First-principles data

We ran GGA-PBEsol on a (1 0 0)-oriented surface of SnGe7C2 (I-4m2, no. 119) (film 3.7 angstroms in thickness) and found that its mean distance to the nearest neighbour is 2.179 Å, its distance between the film's outermost nuclei is 3.344 Å and its shortest distance between two atoms is 1.874 Å.

We ran r2SCAN meta-GGA on the (001) surface of Ti2As (Pnma) (8.1 Å film) and found that its mean distance to the nearest neighbour is 2.565 Å, its distance between the film's outermost nuclei is 6.350 Å and its shortest distance between two atoms is 2.521 Å.

We ran r2SCAN meta-GGA on a (1 0 0)-oriented surface of La2Ni2Ga (P4/mbm, no. 127) (film 10.8 angstroms in thickness) and found that its mean distance to the nearest neighbour is 2.632 Å, its distance between the film's outermost nuclei is 10.19 Å and its shortest distance between two atoms is 2.421 Å.

When the (110) surface of TiTa2 (I4/mmm) (13.9 Å film) is calculated with r2SCAN meta-GGA, the mean distance to the nearest neighbour is 2.748 Å, the distance between the film's outermost nuclei is 11.54 Å and the shortest distance between two atoms is 2.705 Å.

When a (1 1 1)-oriented surface of body-centered cubic strontium (film 13.5 angstroms in thickness) is calculated with r2SCAN meta-GGA, the mean distance to the nearest neighbour is 4.058 Å, the distance between the film's outermost nuclei is 12.39 Å and the shortest distance between two atoms is 4.048 Å.

We ran r2SCAN meta-GGA on a (1 1 1)-oriented surface of L12 TiIr3 (film 11.1 angstroms in thickness) and found that its mean distance to the nearest neighbour is 2.653 Å, its distance between the film's outermost nuclei is 8.765 Å and its shortest distance between two atoms is 2.633 Å.

When the (100) surface of LaNiGe (P4/nmm) (4.2 Å film) is calculated with r2SCAN meta-GGA, the mean distance to the nearest neighbour is 2.433 Å, the distance between the film's outermost nuclei is 2.330 Å and the shortest distance between two atoms is 2.371 Å.

We ran r2SCAN meta-GGA on the (110) surface of FeRhCoGa (F-43m) (8.2 Å film) and found that its mean distance to the nearest neighbour is 2.487 Å, its distance between the film's outermost nuclei is 6.461 Å and its shortest distance between two atoms is 2.439 Å.

When the (001) surface of Au5Sn4 (I4/m) (8.1 Å film) is calculated with GGA-PBEsol, the mean distance to the nearest neighbour is 2.709 Å, the distance between the film's outermost nuclei is 7.418 Å and the shortest distance between two atoms is 2.674 Å.

When a (1 0 1)-oriented surface of CaNi4Si2 (I4/mcm, no. 140) (film 10.1 angstroms in thickness) is calculated with r2SCAN meta-GGA (remark: doubtful: the cells may differ in a second way, such as a distortion that only some of them made, so their differences needn't come from the stated change), the mean distance to the nearest neighbour is 2.348 Å, the distance between the film's outermost nuclei is 9.779 Å and the shortest distance between two atoms is 2.230 Å.

We ran r2SCAN meta-GGA on the (11-20) surface of Ru2CoCu (P-6m2) (7.8 Å film) and found that its mean distance to the nearest neighbour is 2.474 Å, its distance between the film's outermost nuclei is 6.410 Å and its shortest distance between two atoms is 2.440 Å.

We ran r2SCAN meta-GGA on a (1 0 1)-oriented surface of NiAlNO (P4/nmm, no. 129) (film 9.4 angstroms in thickness) and found that its mean distance to the nearest neighbour is 1.860 Å, its distance between the film's outermost nuclei is 7.445 Å and its shortest distance between two atoms is 1.834 Å.

When a (10-10)-oriented surface of Y2PdAs2 (P63mc, no. 186) (film 14.7 angstroms in thickness) is calculated with r2SCAN meta-GGA, the mean distance to the nearest neighbour is 2.714 Å, the distance between the film's outermost nuclei is 13.22 Å and the shortest distance between two atoms is 2.347 Å.

We ran r2SCAN meta-GGA on a (0 1 0)-oriented surface of BaSbAs (P21/m, no. 11) (film 6.4 angstroms in thickness) and found that its mean distance to the nearest neighbour is 2.911 Å, its distance between the film's outermost nuclei is 4.739 Å and its shortest distance between two atoms is 2.396 Å.

When the (100) surface of Pd8Au3 (C2/m) (8.5 Å film) is calculated with r2SCAN meta-GGA, the mean distance to the nearest neighbour is 2.734 Å, the distance between the film's outermost nuclei is 7.872 Å and the shortest distance between two atoms is 2.677 Å.

When the (11-20) surface of HgPbO3 (R-3) (11.6 Å film) is calculated with r2SCAN meta-GGA, the mean distance to the nearest neighbour is 2.131 Å, the distance between the film's outermost nuclei is 11.16 Å and the shortest distance between two atoms is 2.004 Å.

When a (10-10)-oriented surface of Cs4BeP2 (R-3m, no. 166) (film 8.6 angstroms in thickness) is calculated with HSE06 hybrid DFT, the mean distance to the nearest neighbour is 2.831 Å, the distance between the film's outermost nuclei is 11.13 Å and the shortest distance between two atoms is 1.975 Å.

We ran r2SCAN meta-GGA on the (110) surface of VWCr2 (Fm-3m) (8.3 Å film) and found that its mean distance to the nearest neighbour is 2.494 Å, its distance between the film's outermost nuclei is 6.186 Å and its shortest distance between two atoms is 2.479 Å.

When a (1 0 0)-oriented surface of Tb2Co2Al (Immm, no. 71) (film 8.1 angstroms in thickness) is calculated with GGA-PBEsol, the mean distance to the nearest neighbour is 2.469 Å, the distance between the film's outermost nuclei is 6.243 Å and the shortest distance between two atoms is 2.287 Å.

We ran GGA-PBEsol on a film with its surfaces parallel to the (0001) planes of La2Pd6P (about 11 Å thick, orientation given in the ordered crystal's axes, with platinum in place of the outermost palladium) and found that its mean distance to the nearest neighbour is 2.490 Å, its height between the outermost atoms is 8.799 Å and its distance from a replaced site to the nearest atom of the rest of the film is 2.357 Å.

We ran GGA-PBEsol on a (11-20)-oriented surface of SrMgZn (P-6m2, no. 187) (film 12.0 angstroms in thickness) and found that its mean distance to the nearest neighbour is 2.932 Å, its distance between the film's outermost nuclei is 9.771 Å and its shortest distance between two atoms is 2.674 Å.

We ran r2SCAN meta-GGA on a (10-10)-oriented surface of CuAuO2 (P63/mmc, no. 194) (film 7.7 angstroms in thickness) and found that its mean distance to the nearest neighbour is 1.929 Å, its distance between the film's outermost nuclei is 6.853 Å and its shortest distance between two atoms is 1.900 Å.

We ran GGA-PBEsol on a (100) film of MgCdZn4O6 (about 13 Å thick ({001} on the underlying tetragonal axes), with Cu for the outermost Zn) and found that its mean distance to the nearest neighbour is 2.034 Å, its height between the outermost atoms is 11.29 Å and its distance from a replaced site to the nearest atom of the rest of the film is 1.957 Å.

When a film with its surfaces parallel to the (001) planes of Sc5Si2Te2 (about 11 Å thick, orientation given in the ordered crystal's axes, with yttrium in place of the outermost scandium) is calculated with GGA-PBEsol, the mean distance to the nearest neighbour is 2.723 Å, the height between the outermost atoms is 9.855 Å and the distance from a replaced site to the nearest atom of the rest of the film is 2.724 Å.